K2PbSi3O9 in P63/m was studied in r2SCAN meta-GGA, where its enthalpy of formation equals -2.48 eV per atom.
Within r2SCAN meta-GGA, the (01-12) Hf3Zr9O4 surface in R32 is found to have a surface energy γ of 2.08 J m-2.
copper gallium ditelluride (CuGaTe2) in Pna21 was studied in r2SCAN+rVV10, where its density equals 6.00 g/cm3, its formation energy ΔE_cp relative to the most competing phases equals 10 meV atom⁻¹ and its crystal binding energy relative to isolated atoms equals 3.35 eV per atom. Experimentally, CuGaTe2 (I-42d) has a cohesive energy of 3.239 eV per atom (heat of atomization). Experimentally, CuGaTe2 (chalcopyrite, I-42d) has a density of 5.99 g/cm³.
gallium(III) fluoride (GaF3) in R-3c was studied in r2SCAN, averaged at 300 K, over all directions, where its average effective mass of holes equals 7.37 m_0.
Within r2SCAN meta-GGA, the (001) CaAgAsO4 surface in Cmcm is found to have a surface energy γ of 0.79 J m-2.
Within HSE06 hybrid DFT, lithium iron dioxide (LiFeO2) in Fd-3m is found to have a net magnetization of 1.25 Bohr magnetons per atom.
Within r2SCAN+U, Ca8Ni15SiO24(O2)8 in Pm is found to have a calculated energy band gap of 0.39 eV.
Within r2SCAN+rVV10, Al2SnTe4 in I422 is found to have a net magnetization of 0.00 Bohr magnetons per atom.
KBa7Bi3Se3 in R3 was studied in DD-r2SCANH with spin-orbit coupling, where its calculated energy band gap equals 1.31 eV.
Within r2SCAN meta-GGA, Ca3CdO4 in I4/mmm is found to have a calculated minimum direct band gap of 3.15 eV.
Zn3Si7P6 in I-43m was studied in r2SCAN meta-GGA, where its enthalpy of formation equals -0.29 eV per atom.
Within r2SCAN+D4, gallium germanium telluride (GaGeTe) in P63mc is found to have a density of 5.37 g/cm3 and a formation energy ΔE_cp relative to the most competing phases of -2 meV atom⁻¹. In the lab, GaGeTe (rhombohedral, R-3m) shows a density of 5.46 g/cm³ (calculated from lattice parameters, X-ray).
Fr3SbTe3 in R3m was studied in r2SCAN+D4, where its density equals 5.66 g/cm3.
Ca4Ga4Al2O12(O2) in C2 was studied in HSE06 hybrid DFT, where its volume equals 15.4 A^3/atom.
Within r2SCAN+rVV10, La3RhTe2 in I4/mmm is found to have a density of 6.73 g/cm3, a crystal binding energy relative to isolated atoms of 5.35 eV per atom and a Fermi-level density of states of 0.68 per eV per atom.
Within r2SCAN meta-GGA, InMo2O4 in P-1 is found to have a net magnetization of 0.00 Bohr magnetons per atom.
tetragonal barium dioxide (start: r²SCAN) was studied in GW (G0W0@r2SCAN), where its calculated energy band gap equals 4.72 eV.
Within r2SCAN meta-GGA, the (0001) surface of SrYScHf2N5 in P63mc is found to have a surface energy γ of 1.24 J m-2.
scandium(III) molybdate (Sc2Mo3O12) in R-3c was studied in r2SCAN meta-GGA, where its volume equals 19.1 A^3/atom.
CrMnFeAl3Si3 in C2/m was studied in r2SCAN meta-GGA, where its shear elastic modulus equals 150 GPa and its Young's modulus equals 353 GPa.
Within r2SCAN meta-GGA, the (100) L10 PtZn surface is found to have a workfunction of 4.34 eV.
Within r2SCAN+rVV10, MgIn10Se16 in P-4m2 is found to have a shear elastic modulus of 17 GPa and a Young's modulus of 47 GPa.
Within r2SCAN+rVV10, In2GaAl9Sb12 in Pm is found to have a volume of 30.0 A^3/atom.
thiospinel FeRh2S4 was studied in r2SCAN+rVV10, where its volume equals 17.1 A^3/atom.
Within r2SCAN meta-GGA, the (107) Co5Pt4 surface in I4/mmm is found to have a workfunction of 4.99 eV.
Within r2SCAN+rVV10, Cs3AuI2 in P4/mmm is found to have an effective mass of electrons of 0.68 m_0.
the (10-10) Zr3Nb2Ga3C surface in P63/mcm was studied in r2SCAN meta-GGA, where its workfunction equals 4.90 eV.
Within vdW-DF-cx, Sr2NdN2Cl in P-3m1 is found to have an enthalpy of formation of -1.57 eV per atom.
The (001) surface of Hf4InGaN2 in Pmmn was studied in r2SCAN meta-GGA, where its surface energy γ equals 1.56 J m-2.
Li2HgSn2F12 in R-3 was studied in evGW0 from r2SCAN, where its evGW0 direct band gap equals 7.58 eV.
Within r2SCAN meta-GGA, NdTbGaAlO6 in P-1 is found to have a shear elastic modulus of 105 GPa and a Young's modulus of 268 GPa.
Within r2SCAN+rVV10, a (012)-oriented surface of (CO2)(TeF6) in P-1 is found to have a surface energy γ of 0.11 J m-2.